{"formula": "InBi", "sg": "F-43m", "case": "Hg substituting for In, 1 in 16", "xc": "DFT (PBEsol)", "remark": "doubtful", "substitution energy [eV]": 0.25}
{"formula": "hexagonal Al3Ir", "sg": "P6_3/mmc", "case": "aluminum-site copper (Cu(Al)), 1-in-36 replacement", "xc": "revPBE", "remark": "doubtful: it includes the strain energy of another functional's geometry", "substitution energy [eV]": -0.39}
{"formula": "rhombohedral CN3Zr4", "sg": "R-3m", "case": "zirconium-site scandium (Sc(Zr)) (next to 3 C and 3 N), 1-in-16 replacement", "xc": "DFT (PBE)", "substitution energy [eV]": -0.10}
{"formula": "BaSrZrGeO6", "sg": "F-43m", "case": "La substituting for Ba, 1 in 4", "xc": "SCAN", "remark": "doubtful: it includes the strain energy of another functional's geometry", "substitution energy [eV]": 0.98}
{"formula": "cubic La2O7Zr2", "sg": "Fd-3m", "case": "oxygen-site nitrogen (N(O)) (next to 4 La), 1-in-28 replacement", "xc": "revPBE", "remark": "doubtful: it includes the strain energy of another functional's geometry", "substitution energy [eV]": 5.75}
{"formula": "B2 CuSc", "case": "scandium-site tungsten (W(Sc)), 1-in-16 replacement", "xc": "MACE-MPA-0 (machine-learned potential)", "substitution energy [eV]": 2.14}
{"formula": "rutile-type F2Mg", "case": "fluorine-site oxygen (O(F)), 1-in-16 doping, with +1.5% equibiaxial strain parallel to (001)", "xc": "SevenNet-0 (machine-learned potential)", "substitution energy [eV]": 3.96}
{"formula": "tetragonal Cd2Te3Zn", "sg": "I-4m2", "case": "zinc-site copper (Cu(Zn)), 1-in-5 replacement", "xc": "DFT (PBEsol)", "remark": "doubtful", "substitution energy [eV]": 1.11}
{"formula": "rhombohedral AlAsInSb", "sg": "R3m", "case": "arsenic-site selenium (Se(As)), 1-in-7 replacement", "xc": "PET-OMat-S (machine-learned potential)", "substitution energy [eV]": -0.11}
{"formula": "CuAlCr4S8", "sg": "I-4m2", "case": "Ni substituting for Cr, 1 in 8", "xc": "DFT (PBE)", "remark": "doubtful", "substitution energy [eV]": 1.45}
{"formula": "tetragonal GeO8SiZr2", "sg": "P-4m2", "case": "zirconium-site aluminum (Al(Zr)), 1-in-4 replacement", "xc": "DFT (PBEsol)", "remark": "doubtful", "substitution energy [eV]": 3.78}
{"formula": "monoclinic Cu7InO4", "sg": "C2/m", "case": "oxygen-site fluorine (F(O)) (3-fold site), 1-in-8 replacement", "xc": "DFT (PBEsol)", "substitution energy [eV]": 0.20}
{"formula": "tetragonal LaNaO6Ti2", "sg": "I-42m", "case": "sodium-site calcium (Ca(Na)), 1-in-4 replacement", "xc": "DFT (PBEsol)", "substitution energy [eV]": -2.46}
{"formula": "rhombohedral Hf3O", "sg": "R-3c", "case": "oxygen-site fluorine (F(O)), 1-in-8 replacement", "xc": "DFT (r2SCAN)", "substitution energy [eV]": 2.22}
{"formula": "zinc-blende InSb", "sg": "F-43m", "case": "Si substituting for Sb, 1 in 16", "xc": "DFT-LDA", "remark": "doubtful: it includes the strain energy of another functional's geometry", "substitution energy [eV]": 0.87}
{"formula": "cubic ordered Hf0.75Ti0.25N", "sg": "Pm-3m", "case": "titanium-site vanadium, 1-in-4 replacement", "xc": "DFT (PBEsol)", "substitution energy [eV]": 1.65}
{"formula": "monoclinic ordered TiGe0.75Si1.25", "sg": "C2", "case": "germanium-site antimony (Sb(Ge)) (site 2 of 3), 1-in-9 replacement", "xc": "DFT-LDA", "remark": "doubtful: it includes the strain energy of another functional's geometry", "substitution energy [eV]": 0.74}
{"formula": "rhombohedral AlGa2InO6", "sg": "R3", "case": "aluminum-site cadmium (Cd(Al)), 1-in-4 replacement", "xc": "PBEsol+D3(BJ)", "remark": "doubtful: it includes the strain energy of another functional's geometry", "substitution energy [eV]": 7.12}
{"formula": "GeSi2", "sg": "P-3m1", "case": "Ga substituting for Si (next to 1 Ge and 3 Si), under -1.2% of biaxial strain in the (0001) plane ({111} on the underlying cubic axes), 1 in 36", "xc": "DFT-LDA", "remark": "doubtful: it includes the strain energy of another functional's geometry", "substitution energy [eV]": 0.35}
{"formula": "hexagonal Fe7Ru", "sg": "P-6m2", "case": "iron-site molybdenum (Mo(Fe)) (site 3 of 3), 1-in-21 replacement", "xc": "TPSS", "remark": "doubtful: it includes the strain energy of another functional's geometry", "substitution energy [eV]": -0.20}
{"formula": "orthorhombic ordered In0.5Ga0.5P", "sg": "Pmn2_1", "case": "gallium-site tin (Sn(Ga)), 1-in-8 doping, with -2.25% equibiaxial strain parallel to (001)", "xc": "r2SCAN+rVV10", "remark": "doubtful: it includes the strain energy of another functional's geometry", "substitution energy [eV]": 2.07}
{"formula": "C15 CaIr2", "case": "iridium-site platinum (Pt(Ir)), 1-in-16 replacement", "xc": "revPBE", "remark": "doubtful: it includes the strain energy of another functional's geometry", "substitution energy [eV]": -0.84}
{"formula": "Ba2SrTi3O9", "sg": "Amm2", "case": "La substituting for Ba (site 1 of 2), 1 in 4", "xc": "vdW-DF2", "remark": "doubtful: it includes the strain energy of another functional's geometry", "substitution energy [eV]": -0.75}
{"formula": "Bi3SbTe6", "sg": "P1", "case": "As substituting for Te (site 1 of 6), 1 in 18", "xc": "PET-OMat-S+D3(BJ) (machine-learned potential)", "substitution energy [eV]": 0.71}
{"formula": "hexagonal ordered Ta0.5Nb0.5C", "sg": "P-6m2", "case": "tantalum-site tungsten (W(Ta)), 1-in-8 replacement", "xc": "DFT (PBEsol)", "substitution energy [eV]": 1.15}
{"formula": "ZrGeTe", "sg": "P4/nmm", "case": "Se substituting for Te, 1 in 8", "xc": "DFT-LDA", "substitution energy [eV]": -0.66}
{"formula": "GaAl3PSb2As", "sg": "Pm", "case": "Sn substituting for Sb (next to 4 Al), 1 in 8", "xc": "DFT (PBEsol)", "substitution energy [eV]": 1.08}
{"formula": "tetragonal ordered In0.5Al0.5Sb", "sg": "I-42d", "case": "antimony-site tellurium (Te(Sb)), 1-in-16 replacement", "xc": "DFT (PBEsol)", "remark": "doubtful", "substitution energy [eV]": -0.01}
{"formula": "NbP", "sg": "I41md", "case": "W substituting for Nb, 1 in 18", "xc": "WC", "remark": "doubtful: it includes the strain energy of another functional's geometry", "substitution energy [eV]": 1.02}
{"formula": "LaAlTe3", "sg": "I-4m2", "case": "Ba substituting for La, 1 in 5", "xc": "PET-MAD-S 1.6 (machine-learned potential)", "substitution energy [eV]": 0.46}
{"formula": "hexagonal Ni3Sn", "sg": "P6_3/mmc", "case": "tin-site lead (Pb(Sn)), 1-in-6 replacement", "xc": "DFT (PBEsol)", "substitution energy [eV]": 1.34}
{"formula": "orthorhombic B4ThW", "sg": "Cmmm", "case": "tungsten-site tantalum (Ta(W)), 1-in-4 replacement", "xc": "r2SCAN+rVV10", "remark": "doubtful: it includes the strain energy of another functional's geometry", "substitution energy [eV]": -0.81}